Computed values

Formula, System, Theory, Remark, Result
stack of amorphous HfO2 on monolayer MoS2, interface 1, TASK, one small model of the interface; the same calculation in HSE06 missed its lab check, valence band offset (VBM of monolayer MoS2 less that of amorphous HfO2) 0.36 eV; conduction band offset (CBM of amorphous HfO2 less that of monolayer MoS2) 3.20 eV
1L-HfSe₂ on polar 1L-Ga₂Se₃ (α-In₂Se₃ type), "1×1 on 1×1 cells, the polar layer strained to fit, the polar layer's dipole away from HfSe2, which lies on its sixfold side", rev-vdW-DF2 with spin-orbit coupling, not checked against measurements, valence band offset (HfSe₂ VBM minus polar-layer VBM) 0.464 eV; HfSe₂ VBM with respect to the vacuum level below the polar layer -4.384 eV; conduction band offset of HfSe₂ relative to the polar layer -0.321 eV; HfSe₂ conduction band edge position versus the vacuum level outside the polar layer's bottom surface -4.129 eV
SiO₂/Ge(001) system, interface 1, TASK, one small model of the interface; the same calculation in HSE06 missed its lab check, "valence band offset, E_VBM(Ge) − E_VBM(a-SiO₂) 3.02 eV; ΔE_C = E_C(a-SiO₂) − E_C(Ge) 4.75 eV"
stack of Si3N4 on the polar faces of Al0.25Ga0.75N, "interface 2, the N face, (000-1), of Al0.25Ga0.75N against Si3N4", hybrid DFT (HSE06), one small model of the interface; this method missed its lab check, "valence band discontinuity, E_v(Al₀.₂₅Ga₀.₇₅N) − E_v(amorphous Si₃N₄) -0.50 eV; height of the amorphous Si₃N₄ conduction band edge above that of Al₀.₂₅Ga₀.₇₅N 1.22 eV"
stack of Al2O3 on Ga-terminated GaSb(001), "interface 2, the lower cation-terminated (001) face of GaSb against Al2O3", DFT (r2SCAN), one small model of the interface; the same calculation in HSE06 missed its lab check, "valence band discontinuity, E_v(GaSb) − E_v(amorphous Al₂O₃) 3.19 eV; height of the amorphous Al₂O₃ conduction band edge above that of GaSb 0.98 eV"
stack of Al2O3 on In-terminated InAs(001), "interface 1, the upper cation-terminated (001) face of InAs against Al2O3", TASK, one small model of the interface; the same calculation in HSE06 missed its lab check, "valence band discontinuity, E_v(InAs) − E_v(amorphous Al₂O₃) 1.86 eV; height of the amorphous Al₂O₃ conduction band edge above that of InAs 3.68 eV"
stack of pseudomorphic Si0.75Ge0.25 on Si(001), interface 2, hybrid DFT (HSE06), this method missed its lab check, valence band offset (VBM of Si0.75Ge0.25 less that of Si) 0.26 eV
Si(001) substrate with a SiO₂ interfacial layer (IL) under ZrO₂, "interface 4, the lower (001) face of Si against SiO2", TASK, one small model of the interface; the same calculation in HSE06 missed its lab check, "valence band offset, E_VBM(Si) − E_VBM(a-SiO₂) 3.56 eV; ΔE_C = E_C(a-SiO₂) − E_C(Si) 3.93 eV"
a stack of HfO2/nitrided SiO2 on Si(001), "interface 4, the lower (001) face of Si against SiO2", TASK, one small model of the interface; the same calculation in HSE06 missed its lab check, "valence band offset, E_VBM(Si) − E_VBM(a-SiO₂) 3.73 eV; ΔE_C = E_C(a-SiO₂) − E_C(Si) 3.77 eV"
Si(001) substrate with a SiO₂ interfacial layer (IL) under Al₂O₃, "interface 2, the first interface of SiO2 with Al2O3", TASK, one small model of the interface; the same calculation in HSE06 missed its lab check, "VB offset (positive when the VBM of a-SiO₂ lies above that of a-Al₂O₃) -0.54 eV; conduction band offset, E_C(a-Al₂O₃) − E_C(a-SiO₂) -1.84 eV"
a stack of nitrided SiO2 on Si(110), interface 1, DFT (r2SCAN), one small model of the interface; the same calculation in HSE06 missed its lab check, "valence band offset, E_VBM(Si) − E_VBM(a-SiO₂) 2.91 eV; ΔE_C = E_C(a-SiO₂) − E_C(Si) 2.70 eV"
stack of SiO2 on Si3N4, interface 1, HISS, one small model of the interface; the same calculation in HSE06 missed its lab check, "VB offset (positive when the VBM of a-Si₃N₄ lies above that of a-SiO₂) 2.64 eV; conduction band offset, E_C(a-SiO₂) − E_C(a-Si₃N₄) 0.63 eV"
stack of SiO2 on Si0.75Ge0.25(001) strained to Si, interface 2, HISS, one small model of the interface; the alloy is an ordered stand-in; the same calculation in HSE06 missed its lab check, "valence band discontinuity, E_v(Si₀.₇₅Ge₀.₂₅) − E_v(amorphous SiO₂) 4.90 eV; height of the amorphous SiO₂ conduction band edge above that of Si₀.₇₅Ge₀.₂₅ 2.47 eV"
1L-SnSe₂ on polar 1L-Ga₂Se₃ (α-In₂Se₃ type), "1×1 on 1×1 cells, the polar layer strained to fit, the polar layer's dipole towards SnSe2, which lies on its fourfold side", rev-vdW-DF2, "not checked against measurements; rough, as the gap is nearly or fully closed", valence band offset (SnSe₂ VBM minus polar-layer VBM) -0.699 eV; SnSe₂ VBM with respect to the vacuum level below the polar layer -6.937 eV; conduction band offset of SnSe₂ relative to the polar layer -1.157 eV; SnSe₂ conduction band edge position versus the vacuum level outside the polar layer's bottom surface -6.227 eV
a stack of HfO2 on In-terminated InAs(001), "interface 2, the lower cation-terminated (001) face of InAs against HfO2", DFT (r2SCAN), one small model of the interface; the same calculation in HSE06 missed its lab check, "valence band discontinuity, E_v(InAs) − E_v(amorphous HfO₂) 1.65 eV; height of the amorphous HfO₂ conduction band edge above that of InAs 2.81 eV"
a stack of Si3N4 on the polar faces of GaN, "interface 1, the Ga face, (0001), of GaN against Si3N4", hybrid DFT (HSE06), one small model of the interface; this method missed its lab check, "valence band discontinuity, E_v(GaN) − E_v(amorphous Si₃N₄) -0.53 eV; height of the amorphous Si₃N₄ conduction band edge above that of GaN 1.76 eV"